An Y substitutional on Sb in orthorhombic antimony selenide (4c Wyckoff site, 6 Se neighbors, mean distance 2.95 Å) was studied in DD-RSH-CAM, where its distance from the Y atom to its nearest neighbour, Se (charge +2) equals 2.85 Å, its displacement of the Y atom from the lattice site (charge +2) equals 0.71 Å, its distance from the Y atom to its nearest neighbour, Se (charge 0) equals 2.87 Å, its displacement of the Y atom from the lattice site (charge 0) equals 0.39 Å, its distance from the Y atom to its nearest neighbour, Se (charge -2) equals 2.83 Å and its displacement of the Y atom from the lattice site (charge -2) equals 0.40 Å.
Within DD-RSH-CAM, an Y substitutional on As in arsenic triselenide [C2/m] (4i Wyckoff site, 6 Se neighbours, mean distance 2.68 Å) (remark: this charge state isn't settled) is found to have a distance from the Y atom to its nearest neighbour, Se (charge 0) of 2.80 Å, a displacement of the Y atom from the lattice site (charge 0) of 0.18 Å, a distance from the Y atom to its nearest neighbour, Se (charge -2) of 2.78 Å and a displacement of the Y atom from the lattice site (charge -2) of 0.24 Å.